low-density a-InGaZnO$_4$ model with ρ = 5.53 g·cm⁻³, O atom (bonded to 2 Ga and 1 Zn; 2.59 Å from the defect) at an O vacancy holding one H (charge +1; as H on metal; the missing O was bonded to 1 Ga and 2 Zn; nearest metals Ga at 1.7 Å, Zn at 1.8 Å, Zn at 2.4 Å, Zn at 3.3 Å and Zn at 3.4 Å) by r2SCAN (remark: not checked against measurements; a learned potential made the glass; without the cell's charged background, about 0.2 eV higher per unit of positive charge; with the core hole its sign may differ) -> initial-state O 1s binding-energy shift (relative to its element's mean in the defect-free film) 0.32 eV, initial-state O 1s binding-energy shift (relative to the same atom without the defect) -0.09 eV